Calculated properties

r²SCAN predicts that LiNd₂S₃(1 3 1) [#12] has a γ_surf of 0.54 J m⁻². GGA-PBEsol gives In₂AlN₃(1 1 0) [#36] a γ_surf of 1.69 J m⁻². r²SCAN gives the (001) surface of ZrNiIr [Imma] (no spin) a γ_surf of 2.23 J m⁻². r²SCAN+rVV10 gives the (100) surface of B2 ScAl [Pm-3m] a γ_surf of 1.76 J m⁻². r²SCAN gives the (312) surface of Na5Pd2Tl5 [C2/m] a γ_surf of 0.23 J m⁻². r²SCAN predicts that CuGa₃As₂Te₂(0 0 1) [#5] has a γ_surf of 0.54 J m⁻². r²SCAN+rVV10 predicts that Na₇Cd₂(011̄3) [#164] has a γ_surf of 0.32 J m⁻². r²SCAN gives Ca₂LaTaO₆(1 1 1) [#7] a γ_surf of 1.21 J m⁻². r²SCAN gives Ti₅Sn₃O(101̄2) [#193] a γ_surf of 1.38 J m⁻². r²SCAN predicts that La₂Sc₂O(0 0 1) [#123] has a γ_surf of 1.15 J m⁻². r²SCAN gives Nb₄NiGe(3 3 2) [#124] (non-spin-polarized) a γ_surf of 2.40 J m⁻². r²SCAN gives Au₂InGaO₄(112̄0) [#164] a γ_surf of 0.86 J m⁻². r²SCAN predicts that the (100) surface of ZrFe3Ge2 [P21/m] has a γ_surf of 1.42 J m⁻². r²SCAN predicts that AgHg₂AlTe₄(1 0 5) [#82] (remark: perhaps lowered by a distortion) has a γ_surf of 0.27 J m⁻². r²SCAN predicts that the (100) surface of Ir3B2 [Fdd2] has a γ_surf of 1.97 J m⁻². r²SCAN+rVV10 gives the (110) surface of NiPdSi2 [Pmc21] (no spin) a γ_surf of 1.69 J m⁻². r²SCAN gives Sr₄Nb₂O₉(101̄4) [#165] a γ_surf of 0.75 J m⁻². r²SCAN predicts that Ho₂Pt₆B(101̄1) [#166] has a γ_surf of 1.42 J m⁻². r²SCAN gives the (105) surface of BaRh2Ga2 [I4/mmm] a γ_surf of 1.05 J m⁻². r²SCAN predicts that Sc₃TaRu₄(1 1 4) [#139] has a γ_surf of 2.36 J m⁻². r²SCAN gives Nb₂Si(0 0 1) [#140] a γ_surf of 2.57 J m⁻². r²SCAN gives Y₂Se(1 3 0) [#63] a γ_surf of 0.79 J m⁻². r²SCAN gives Nd₂Te₄O₁₁(0 0 1) [#15] (remark: may be polar) a γ_surf of 0.88 J m⁻². r²SCAN gives Cu₂ZnSiTe₂S₂(1 1 0) [#5] a γ_surf of 0.32 J m⁻².